Simulation summary

Crystal	System	Functional	Remark	Result
rs-Al0.75Sc0.25N with 4.17 cation% B	fully relaxed, single Al34Sc12B2N48 SQS	HSE06 on r2SCAN+rVV10 geometries	this method missed its lab check	calculated bandgap (counting any defect levels) 3.1 eV
16-formula-unit rutile TiO2 cell containing 3 Ga in place of Ti and 1 more in interstitial positions	stress-free P1 structure, lowest-energy arrangement identified	DD-PBE0 on r2SCAN+rVV10 geometries	not checked against measurements; the rutile cell can't hold a distortion that may lower it	calculated bandgap 3.7 eV